| Crystal | Symmetry | Case | Functional | Remark | Result |
|---|---|---|---|---|---|
| AsSb5 | Cm, #8 | -2.4% isotropic strain within the (001) plane | r2SCAN+D3(BJ) | - | calculated band gap 0.00 eV |
| arsenious sulfide | P-1, #2 | under uniaxial strain of +1.5% in the [010] direction, other dimensions fixed | r2SCAN+D3(BJ) | doubtful | effective mass of electrons 0.84 m_0 |
| CePt | R-3m, #166 | - | DFT-LDA | doubtful: it includes the strain energy of another functional's geometry | E − E(Cmcm) 538.7 meV per atom |
| VFeNi4 | Cmmm, #65 | - | MGGAC | doubtful | electronic density of states near the Fermi level (within about 0.4 eV) 0.838 states/eV per atom; spin polarization P close to the Fermi level -1.92 %; highest spin magnetic moment among all atomic sites 2.691 Bohr magnetons |
| La2Er2In2O | I4/mmm, #139 | - | HSE | - | spin polarization P close to the Fermi level -11.13 %; highest spin magnetic moment among all atomic sites 2.999 Bohr magnetons |
| NaSbTe2 | Fdd2, #43 | - | GGA-PBEsol | - | cell volume per atom 30.7 A^3/atom |
| HfZrVSe6 | P3m1, #156 | - | PET-OMat-S (machine-learned potential) | - | lowest zone-center optical phonon frequency (negative if imaginary) 35.89 cm-1 |
| CsYMnCl6 | P312, #149 | - | r²SCAN | - | total magnetic moment per atom 0.56 μ_B/atom |